Relaxed structures from a DFT study of these cases:
- a Si vacancy with added 4 H near the interface of Si3N4 on Si(001)
- a Si vacancy near the interface of Si3N4 on Si(001)

They can include metastable forms and reference structures, such as a clean host or a free molecule. Learned potentials proposed many of the starting structures, and made any amorphous part.

A periodic cell (H22N72Si162), relaxed in r2SCAN:
256
Lattice="11.5491 0 0 0 11.5491 0 0.5542 0.4135 28.1478" pbc="T T T"
N 6.866 3.533 0.029
Si 6.566 8.953 0.045
N 11.404 5.029 0.102
N 6.56 10.64 0.124
H 0.114 5.992 0.284
N 4.042 3.929 0.473
N 4.161 0.224 0.578
Si 9.718 0.461 0.797
Si 9.922 4.564 0.984
Si 9.721 8.473 0.972
Si 2.484 3.455 1.151
Si 5.646 3.796 1.216
Si 2.552 11.515 1.238
Si 2.818 7.719 1.322
Si 5.65 11.414 1.415
Si 5.213 7.832 1.543
Si 9.97 2.37 2.216
Si 2.129 5.659 2.342
Si 9.772 6.395 2.379
Si 5.888 5.807 2.507
Si 9.636 10.208 2.483
Si 5.998 1.915 2.577
Si 2.167 9.631 2.57
Si 2.27 1.798 2.706
Si 5.72 9.675 2.928
Si 8.041 2.158 3.723
Si 0.189 6.053 3.699
Si 0.204 2.143 3.785
Si 7.876 6.048 3.77
Si 0.105 9.879 3.762
Si 3.969 5.768 3.885
Si 7.829 9.844 3.949
Si 4.15 1.925 4.052
Si 3.841 9.729 4.214
Si 0.189 4.103 5.104
Si 7.933 4.074 5.112
Si 0.174 7.924 5.136
Si 0.17 0.218 5.188
Si 7.897 0.265 5.222
Si 7.856 7.883 5.238
Si 4.05 3.921 5.296
Si 3.952 7.696 5.312
Si 4.008 0.115 5.488
Si 9.835 4.05 6.507
Si 9.817 7.855 6.544
Si 9.815 0.17 6.592
Si 2.068 4.023 6.558
Si 6.023 4.024 6.553
Si 2.026 7.842 6.609
Si 5.932 7.835 6.591
Si 2.017 0.195 6.683
Si 6.015 0.178 6.676
Si 9.819 2.14 7.906
Si 5.969 5.927 7.945
Si 9.826 5.941 7.919
Si 9.813 9.761 7.943
Si 2.044 2.144 7.98
Si 5.98 2.137 7.97
Si 2.061 5.925 7.95
Si 2.072 9.762 7.971
Si 5.975 9.75 7.968
Si 4.014 2.144 9.288
Si 7.915 2.135 9.3
Si 11.691 2.139 9.341
Si 4.014 5.949 9.277
Si 7.897 5.943 9.28
Si 11.72 5.921 9.326
Si 7.89 9.733 9.327
Si 11.721 9.737 9.346
Si 4.024 9.767 9.301
Si 4.024 0.176 10.593
Si 7.897 0.173 10.595
Si 11.72 0.165 10.623
Si 11.723 4.05 10.729
Si 4.006 4.061 10.669
Si 7.888 4.062 10.673
Si 4.022 7.838 10.691
Si 7.886 7.805 10.71
Si 11.735 7.805 10.734
Si 5.958 0.209 11.919
Si 2.108 0.192 11.954
Si 5.938 4.078 12.009
Si 9.802 11.663 11.965
Si 2.119 4.063 12.085
Si 9.79 4.07 12.053
Si 2.123 7.818 12.113
Si 5.943 7.805 12.07
Si 9.8 7.773 12.087
Si 9.794 2.071 13.237
Si 2.152 2.088 13.35
Si 5.905 2.132 13.287
Si 9.808 9.739 13.345
Si 2.079 9.841 13.326
Si 6.015 9.834 13.251
Si 5.902 5.894 13.532
Si 2.144 5.913 13.586
Si 9.793 5.903 13.561
Si 7.862 2.015 14.529
Si 4.082 9.94 14.528
Si 11.71 2.055 14.56
Si 7.884 9.719 14.681
Si 11.712 9.751 14.718
Si 4.056 2.203 14.761
Si 7.818 5.835 14.91
Si 11.744 5.905 14.944
Si 4.05 5.891 15.078
Si 7.911 11.708 15.921
Si 11.523 11.746 15.94
Si 4.151 8.156 15.957
Si 4.239 11.782 15.977
Si 7.864 3.736 16.079
Si 11.705 3.805 16.093
Si 7.787 7.846 16.155
Si 11.835 7.921 16.224
Si 4 3.813 16.562
H 1.213 0.342 16.72
H 3.04 0.312 16.83
H 9.641 9.778 17.113
Si 9.69 0.707 17.319
Si 9.792 3.175 17.296
Si 9.756 8.292 17.316
Si 2.37 8.501 17.37
Si 6.118 11.672 17.381
Si 5.917 8.495 17.468
Si 6.169 3.207 17.646
H 1.932 10.752 17.598
Si 1.803 3.45 17.75
N 6.108 10.102 18.173
H 2.304 1.195 18.256
N 2.153 10.006 18.251
N 6.295 1.532 18.455
N 1.693 1.907 18.639
N 2.753 7.323 18.57
N 5.643 7.34 18.739
H 6.383 6.648 18.831
N 9.792 4.02 18.885
H 6.827 10.055 18.906
N 6.635 4.322 18.951
N 1.285 4.641 18.954
H 11.57 7.218 18.962
Si 4.175 6.785 19.421
Si 9.965 11.184 19.436
N 3.997 5.057 19.463
N 11.152 9.915 19.457
Si 1.353 7.306 19.59
Si 9.841 8.738 19.62
Si 8.213 4.074 19.681
Si 11.31 4.297 19.78
Si 1.284 10.127 19.764
Si 0.817 1.432 20.094
N 8.773 10.108 20.139
N 10.708 0.91 20.25
Si 6.425 1.672 20.222
Si 5.356 4.271 20.2
Si 2.441 4.888 20.306
H 10.076 1.681 20.441
N 7.821 2.626 20.627
N 1.66 8.728 20.569
N 5.099 2.674 20.695
N 0.501 2.993 20.693
N 1.641 11.545 20.754
N 1.744 6.331 20.889
H 4.02 10.237 20.875
N 9.298 7.782 20.987
N 8.375 5.064 21.092
H 6.137 8.643 21.062
N 4.172 7.15 21.194
N 10.929 5.109 21.292
N 6.004 0.552 21.516
H 6.517 5.755 21.61
Si 2.603 7.726 21.554
Si 8.362 9.232 21.604
N 5.778 5.066 21.679
Si 9.574 6.174 21.689
N 6.636 9.218 21.738
N 3.092 4.358 21.838
N 4.001 10.384 21.886
Si 8.288 3.604 22.005
Si 11.24 3.535 22.075
Si 4.885 1.783 22.161
Si 4.289 5.683 22.227
Si 2.662 11.463 22.217
Si 5.711 10.565 22.298
N 3.168 1.566 22.377
N 9.78 2.803 22.392
H 11.608 8.76 22.485
H 11.026 11.587 22.802
Si 2.501 3.097 22.858
N 11.318 7.979 23.062
N 2.43 8.074 23.139
N 0.814 3.049 23.235
N 8.975 9.552 23.236
N 9.277 6.437 23.422
N 7.984 3.82 23.719
N 5.442 2.031 23.818
Si 9.825 8.096 23.835
N 2.098 10.833 23.799
N 10.897 11.537 23.813
N 8.226 0.951 23.859
Si 9.101 2.426 23.911
N 4.22 5.939 23.929
Si 1.113 7.43 23.944
N 6.061 10.82 24.008
N 1.356 5.787 24.11
H 4.444 7.924 24.25
Si 9.235 11.09 24.181
Si 2.677 9.248 24.331
Si 6.591 0.881 24.445
N 3.081 3.522 24.394
Si 8.388 5.34 24.485
H 0.595 5.279 24.552
N 4.312 8.822 24.705
Si 2.826 5.199 24.758
Si 0.806 11.54 24.772
Si 11.978 2.74 24.855
N 7.038 6.307 24.896
Si 5.495 5.638 25.031
N 10.27 2.514 25.084
Si 4.471 2.793 25.076
N 1.414 8.433 25.341
Si 5.568 9.77 25.295
N 1.297 1.484 25.538
N 10.103 8.399 25.56
N 5.244 4.135 25.802
N 11.945 4.08 25.919
N 8.816 10.841 25.858
N 9.118 4.9 26.015
N 11.894 10.714 26.146
N 6.581 1.009 26.19
N 3.93 1.727 26.32
Si 10.301 3.73 26.258
N 6.989 8.842 26.288
Si 11.669 9.037 26.267
Si 8.826 9.228 26.358
N 2.816 5.335 26.498
Si 6.767 7.078 26.454
N 4.755 10.579 26.528
N 5.193 6.517 26.583
Si 2.311 1.715 26.943
Si 5.043 0.633 27.005
H 4.043 10.037 26.999
Si 8.007 11.941 27.033
Si 4.444 5.059 27.081
Si 1.418 4.572 27.171
H 10.241 3.263 27.64
Si 8.587 5.091 27.686
N 7.791 6.588 27.699
Si 12.003 11.078 27.824
N 9.038 1.331 27.904
N 2.06 3.177 27.945
H 2.99 8.316 28.039
N 11.609 9.251 28.033
N 2.043 11.88 27.996
H 7.761 2.979 28.119
H 8.388 7.318 28.079
N 8.848 9.005 28.068

A periodic cell (H22N72Si162, charge +1, net moment 1 μB), relaxed in r2SCAN:
256
Lattice="11.5491 0 0 0 11.5491 0 0.5542 0.4135 28.1478" pbc="T T T"
N 6.863 3.533 0.031
N 11.402 5.032 0.105
Si 6.566 8.953 0.06
N 6.557 10.641 0.13
H 0.113 5.994 0.29
N 4.041 3.932 0.476
N 4.159 0.224 0.584
Si 9.718 0.46 0.806
Si 9.923 4.562 0.99
Si 9.722 8.471 0.981
Si 2.483 3.458 1.157
Si 5.646 3.796 1.221
Si 2.551 11.516 1.246
Si 2.817 7.72 1.327
Si 5.648 11.415 1.423
Si 5.211 7.83 1.551
Si 9.971 2.37 2.222
Si 2.128 5.66 2.347
Si 9.771 6.393 2.384
Si 5.888 5.805 2.512
Si 9.635 10.207 2.49
Si 5.998 1.915 2.582
Si 2.167 9.63 2.576
Si 2.27 1.8 2.712
Si 5.718 9.674 2.934
Si 8.041 2.157 3.726
Si 0.189 6.051 3.703
Si 0.204 2.143 3.79
Si 7.876 6.047 3.775
Si 0.104 9.878 3.766
Si 3.969 5.766 3.89
Si 7.827 9.843 3.954
Si 4.151 1.924 4.058
Si 3.841 9.726 4.221
Si 0.189 4.102 5.107
Si 7.933 4.073 5.115
Si 0.174 7.922 5.139
Si 0.171 0.216 5.19
Si 7.897 0.264 5.223
Si 7.856 7.882 5.242
Si 4.051 3.92 5.301
Si 3.953 7.692 5.319
Si 4.008 0.113 5.492
Si 9.835 4.047 6.508
Si 9.816 7.853 6.545
Si 9.815 0.168 6.592
Si 2.067 4.021 6.56
Si 6.025 4.022 6.557
Si 2.025 7.838 6.612
Si 5.935 7.831 6.598
Si 2.016 0.193 6.685
Si 6.016 0.176 6.678
Si 9.819 2.137 7.904
Si 9.825 5.939 7.918
Si 9.813 9.76 7.943
Si 2.043 2.142 7.981
Si 5.982 2.134 7.973
Si 2.06 5.921 7.954
Si 5.974 5.922 7.953
Si 5.977 9.749 7.97
Si 2.072 9.759 7.971
Si 4.014 2.141 9.286
Si 7.919 2.13 9.3
Si 11.69 2.136 9.34
Si 4.014 5.945 9.278
Si 7.905 5.934 9.288
Si 11.715 5.917 9.326
Si 7.893 9.732 9.329
Si 11.72 9.735 9.345
Si 4.025 9.765 9.299
Si 4.025 0.173 10.59
Si 7.904 0.172 10.6
Si 11.72 0.164 10.621
Si 7.899 4.049 10.682
Si 11.716 4.045 10.729
Si 4.007 4.055 10.668
Si 4.021 7.836 10.687
Si 7.887 7.804 10.709
Si 11.729 7.803 10.73
Si 2.109 0.193 11.949
Si 5.961 0.208 11.915
Si 5.942 4.069 12.002
Si 9.812 11.664 11.972
Si 9.797 4.047 12.078
Si 2.113 4.06 12.075
Si 2.118 7.815 12.103
Si 5.942 7.799 12.063
Si 9.8 7.773 12.088
Si 6.019 9.83 13.238
Si 9.822 2.046 13.282
Si 2.16 2.09 13.342
Si 5.92 2.127 13.285
Si 9.81 9.743 13.348
Si 2.078 9.839 13.314
Si 5.904 5.886 13.519
Si 2.14 5.909 13.571
Si 9.779 5.903 13.557
Si 7.866 2.003 14.543
Si 4.082 9.944 14.504
Si 11.76 2.027 14.614
Si 4.061 2.223 14.742
Si 7.881 9.721 14.676
Si 11.726 9.773 14.725
Si 7.807 5.828 14.913
Si 11.736 5.892 14.922
Si 4.046 5.866 15.054
Si 4.177 0.248 15.944
Si 4.157 8.137 15.909
Si 7.869 11.693 15.938
Si 11.531 11.732 15.994
Si 7.852 3.732 16.084
Si 11.692 3.817 16.092
Si 7.763 7.851 16.144
Si 11.768 7.911 16.193
Si 3.991 3.812 16.563
H 2.87 0.306 16.666
H 9.633 9.78 17.122
Si 9.667 0.714 17.322
Si 9.782 3.18 17.297
Si 9.717 8.293 17.322
Si 2.324 8.357 17.265
Si 6.049 11.679 17.39
Si 5.886 8.487 17.458
H 1.63 10.681 17.506
Si 6.156 3.209 17.65
Si 1.778 3.47 17.739
H 2.098 1.167 18.081
N 2.109 10.058 18.181
N 5.966 10.103 18.19
H 3.058 10.433 18.266
N 6.265 1.529 18.46
N 1.601 1.896 18.58
N 2.752 7.329 18.56
N 5.639 7.331 18.728
H 6.374 6.631 18.798
N 9.787 4.022 18.885
N 6.628 4.322 18.955
N 1.282 4.65 18.964
H 11.573 7.237 18.958
H 6.617 10.054 18.982
Si 4.18 6.777 19.424
N 11.15 9.91 19.401
Si 9.944 11.19 19.43
N 3.99 5.057 19.465
Si 1.354 7.306 19.589
Si 9.819 8.729 19.622
Si 8.208 4.073 19.683
Si 11.301 4.297 19.783
Si 1.216 10.141 19.844
Si 0.792 1.437 20.078
Si 6.417 1.673 20.229
Si 5.351 4.27 20.206
N 8.786 10.103 20.153
N 10.7 0.885 20.276
Si 2.437 4.893 20.315
H 10.07 1.64 20.533
N 1.707 8.742 20.538
N 7.818 2.622 20.624
N 5.094 2.675 20.704
N 0.5 2.99 20.688
N 1.648 11.555 20.747
N 1.745 6.347 20.892
H 4.031 10.238 20.894
N 9.294 7.775 20.986
N 8.375 5.059 21.095
H 6.118 8.601 21.121
N 4.175 7.155 21.189
N 10.931 5.107 21.294
N 6 0.55 21.519
H 6.524 5.749 21.616
Si 2.612 7.731 21.563
Si 8.361 9.226 21.619
N 5.775 5.07 21.679
Si 9.574 6.168 21.697
N 6.635 9.223 21.741
N 3.087 4.365 21.841
N 4.001 10.385 21.903
Si 8.29 3.597 22.007
Si 11.242 3.53 22.078
Si 4.889 1.786 22.173
Si 4.29 5.683 22.236
Si 2.671 11.47 22.243
Si 5.716 10.568 22.316
N 3.169 1.571 22.378
N 9.782 2.791 22.386
H 11.603 8.827 22.579
H 11.016 11.608 22.811
Si 2.502 3.101 22.866
N 11.314 7.985 23.064
N 2.422 8.088 23.138
N 0.816 3.047 23.235
N 8.976 9.548 23.243
N 9.282 6.433 23.427
N 7.99 3.817 23.718
N 5.443 2.032 23.825
N 2.094 10.837 23.804
N 10.895 11.534 23.82
N 8.226 0.95 23.862
Si 9.104 2.422 23.914
N 4.22 5.946 23.931
Si 1.111 7.432 23.95
Si 9.824 8.091 23.851
N 6.063 10.822 24.019
N 1.358 5.789 24.107
Si 9.233 11.089 24.193
H 4.443 7.922 24.26
Si 2.678 9.251 24.344
N 3.084 3.527 24.396
Si 6.594 0.884 24.459
Si 8.389 5.336 24.493
H 0.6 5.284 24.561
N 4.313 8.826 24.705
Si 2.826 5.203 24.765
Si 0.801 11.545 24.784
Si 11.982 2.745 24.86
N 7.04 6.308 24.896
Si 5.497 5.642 25.037
N 10.275 2.519 25.082
Si 4.472 2.796 25.086
N 1.413 8.436 25.343
Si 5.57 9.768 25.308
N 1.299 1.487 25.541
N 10.101 8.4 25.57
N 5.243 4.14 25.805
N 11.947 4.086 25.918
N 8.813 10.841 25.864
N 9.117 4.897 26.018
N 6.582 1.013 26.199
N 11.893 10.715 26.154
N 3.93 1.729 26.325
Si 10.304 3.731 26.263
N 6.987 8.843 26.292
Si 11.669 9.038 26.279
Si 8.823 9.229 26.369
N 2.815 5.34 26.502
Si 6.77 7.08 26.459
N 4.75 10.582 26.531
N 5.194 6.521 26.584
Si 5.042 0.635 27.014
Si 2.311 1.717 26.952
H 4.051 10.036 27.017
Si 8.006 11.942 27.044
Si 4.444 5.064 27.087
Si 1.418 4.576 27.176
H 10.249 3.258 27.642
Si 8.586 5.089 27.692
N 7.793 6.588 27.701
Si 12.002 11.079 27.835
N 9.041 1.332 27.908
N 2.06 3.18 27.948
H 2.991 8.316 28.043
N 11.609 9.25 28.04
N 2.042 11.882 28.002
H 7.759 2.979 28.124
H 8.387 7.317 28.087
N 8.847 9.005 28.077

A periodic cell (H22N72Si162, charge +4), relaxed in r2SCAN:
256
Lattice="11.5491 0 0 0 11.5491 0 0.5542 0.4135 28.1478" pbc="T T T"
N 6.826 3.547 0.033
Si 6.557 8.967 0.041
N 11.384 5.051 0.121
N 6.556 10.657 0.141
H 0.02 6.039 0.255
N 4.005 3.977 0.445
N 4.134 0.235 0.56
Si 9.713 0.433 0.803
Si 9.742 8.46 0.909
Si 9.906 4.542 0.982
Si 2.454 3.488 1.135
Si 5.601 3.812 1.213
Si 2.526 11.542 1.222
Si 2.799 7.727 1.342
Si 5.618 11.421 1.41
Si 5.205 7.836 1.55
Si 9.943 2.343 2.267
Si 2.105 5.672 2.383
Si 9.749 6.378 2.412
Si 5.86 5.804 2.534
Si 9.635 10.145 2.51
Si 5.962 1.921 2.589
Si 2.141 9.637 2.587
Si 2.249 1.822 2.712
Si 5.696 9.669 2.943
Si 0.158 5.998 3.736
Si 0.191 2.103 3.82
Si 8.007 2.122 3.756
Si 7.856 6.008 3.801
Si 0.084 9.837 3.798
Si 3.949 5.735 3.92
Si 7.806 9.808 3.967
Si 4.124 1.895 4.07
Si 3.815 9.71 4.234
Si 0.147 0.176 5.241
Si 7.909 4.031 5.166
Si 0.154 4.055 5.175
Si 0.138 7.876 5.197
Si 7.882 0.223 5.262
Si 4.02 3.883 5.337
Si 3.934 7.66 5.349
Si 7.83 7.843 5.284
Si 3.985 0.08 5.523
Si 9.791 0.109 6.646
Si 2.05 3.953 6.615
Si 5.995 3.957 6.599
Si 9.803 3.966 6.585
Si 5.908 7.774 6.641
Si 9.778 7.786 6.607
Si 2 0.133 6.729
Si 5.994 0.117 6.714
Si 2.003 7.78 6.652
Si 9.787 2.048 8.005
Si 2.03 2.07 8.043
Si 5.949 2.068 8.023
Si 2.041 5.857 8.006
Si 5.933 5.851 8
Si 9.78 5.863 8
Si 2.057 9.699 8.021
Si 5.948 9.69 8.017
Si 9.783 9.699 8.008
Si 3.991 5.858 9.345
Si 3.997 2.044 9.363
Si 7.86 2.028 9.387
Si 11.69 2.039 9.418
Si 7.845 5.824 9.368
Si 11.697 5.832 9.386
Si 7.854 9.644 9.39
Si 11.703 9.647 9.395
Si 4.004 9.674 9.359
Si 3.989 3.962 10.741
Si 4 11.616 10.673
Si 7.802 11.611 10.694
Si 11.727 11.605 10.698
Si 7.849 3.933 10.787
Si 11.723 3.954 10.799
Si 3.998 7.747 10.755
Si 7.828 7.709 10.766
Si 11.723 7.72 10.787
Si 9.763 11.606 11.967
Si 5.888 3.896 12.134
Si 9.797 3.97 12.138
Si 9.764 7.674 12.103
Si 2.116 11.587 12.067
Si 5.872 11.56 12.091
Si 2.118 3.955 12.175
Si 2.11 7.703 12.183
Si 5.898 7.673 12.164
Si 9.796 1.957 13.321
Si 9.699 9.677 13.279
Si 5.803 1.933 13.447
Si 2.139 1.959 13.421
Si 5.882 9.62 13.484
Si 2.087 9.678 13.471
Si 5.914 5.754 13.601
Si 9.825 5.841 13.613
Si 2.181 5.816 13.673
Si 7.833 1.915 14.575
Si 11.571 9.738 14.62
Si 11.731 1.965 14.66
Si 7.877 9.642 14.736
Si 3.983 9.561 14.935
Si 3.929 1.892 14.969
Si 7.855 5.738 14.955
Si 11.786 5.89 15.025
Si 4.104 5.681 15.176
Si 7.813 11.628 15.981
Si 11.506 11.629 16.014
Si 7.87 3.647 16.105
Si 11.717 3.761 16.134
Si 7.974 7.764 16.165
Si 11.749 8.035 16.203
Si 3.912 11.463 16.326
Si 4.364 7.692 16.481
H 2.384 8.757 16.538
Si 4.006 3.643 16.608
N 1.56 8.939 17.144
Si 9.8 3.142 17.333
H 9.657 9.706 17.332
Si 1.727 10.823 17.296
Si 9.641 0.637 17.352
Si 9.824 8.208 17.447
Si 6.02 11.583 17.491
Si 6.287 8.396 17.608
Si 6.177 3.142 17.673
Si 1.829 3.431 17.767
H 0.998 6.807 17.839
N 3.623 7.519 18.097
N 6.209 10.032 18.291
H 2.46 1.255 18.478
N 6.28 1.476 18.498
Si 1.978 7.688 18.569
N 1.698 1.89 18.683
N 9.79 4.073 18.875
N 6.647 4.284 18.944
N 1.301 4.65 18.918
N 6.162 7.323 18.972
H 6.905 10.073 19.046
N 4.078 5.17 19.39
Si 4.589 6.83 19.379
H 6.987 6.971 19.436
H 3.362 9.527 19.463
Si 9.971 11.127 19.453
Si 1.269 10.394 19.566
Si 8.22 4.093 19.677
Si 11.311 4.41 19.746
Si 9.853 8.679 19.726
N 11.232 9.82 19.66
N 2.476 9.198 19.847
Si 0.702 1.562 20.067
Si 2.445 5.241 20.091
Si 6.437 1.714 20.237
Si 5.363 4.32 20.176
N 1.827 6.877 20.161
N 8.805 10.079 20.166
N 10.662 0.895 20.27
H 9.981 1.639 20.431
N 7.85 2.636 20.625
N 11.937 3.069 20.649
N 5.108 2.739 20.692
H 4.116 10.708 20.869
N 9.188 7.774 21.032
N 1.45 11.635 20.955
N 8.371 5.079 21.101
N 4.242 7.289 21.099
H 6.094 8.751 21.061
Si 2.695 7.99 21.166
N 10.972 5.238 21.27
N 6.03 0.64 21.549
H 0.608 11.353 21.474
Si 8.319 9.255 21.643
N 2.898 4.701 21.714
N 5.707 5.14 21.666
H 6.525 5.735 21.698
Si 9.555 6.2 21.716
N 6.602 9.308 21.746
N 4.01 10.595 21.878
Si 8.278 3.622 22.009
Si 11.202 3.635 22.051
Si 4.916 1.889 22.173
Si 4.239 5.854 22.17
N 3.167 1.768 22.292
Si 5.734 10.668 22.336
Si 2.736 11.67 22.338
N 9.777 2.859 22.406
H 11.416 8.901 22.453
Si 2.467 3.324 22.735
N 2.271 8.336 22.746
H 10.878 0.452 22.873
N 11.208 8.028 22.924
N 0.805 3.157 23.182
N 8.934 9.585 23.26
N 9.274 6.438 23.45
N 7.951 3.85 23.72
Si 1.088 7.545 23.688
N 5.424 2.085 23.832
Si 9.78 8.11 23.833
N 2.12 10.996 23.799
N 10.875 11.602 23.811
N 8.223 1.008 23.88
Si 9.091 2.488 23.93
N 4.18 6.103 23.883
N 1.36 5.923 23.995
N 6.067 10.891 24.031
Si 2.645 9.348 24.132
H 4.394 7.974 24.165
Si 9.211 11.132 24.199
N 3.095 3.668 24.274
H 0.569 5.468 24.45
Si 6.59 0.95 24.475
Si 8.352 5.362 24.5
N 4.268 8.922 24.521
Si 2.797 5.33 24.713
Si 11.986 2.858 24.814
Si 0.786 11.647 24.772
N 7.017 6.359 24.887
Si 4.429 2.885 25.04
Si 5.451 5.741 24.994
N 10.286 2.592 25.071
N 1.395 8.534 25.098
Si 5.514 9.811 25.261
N 1.28 1.588 25.517
N 10.109 8.441 25.529
N 5.196 4.232 25.757
N 11.935 4.208 25.864
N 8.809 10.876 25.871
N 9.076 4.923 26.032
N 11.914 10.754 26.108
N 6.569 1.057 26.215
Si 10.309 3.803 26.248
Si 11.694 9.07 26.164
N 3.906 1.806 26.294
N 6.97 8.879 26.281
Si 8.821 9.256 26.345
N 2.781 5.417 26.46
Si 6.745 7.122 26.451
N 4.707 10.622 26.492
N 5.15 6.606 26.557
Si 2.289 1.781 26.931
Si 7.993 0.418 27.047
Si 5.007 0.682 26.978
H 3.971 10.101 26.951
Si 1.399 4.646 27.145
Si 4.411 5.136 27.053
H 10.291 3.314 27.636
Si 8.539 5.108 27.694
N 7.746 6.608 27.709
Si 12.003 11.08 27.795
N 9.04 1.343 27.928
N 2.031 3.242 27.92
N 11.625 9.243 27.954
N 2.018 11.934 27.978
H 7.713 2.992 28.111
H 8.35 7.328 28.095
H 2.964 8.296 28.059
N 8.847 9.016 28.051
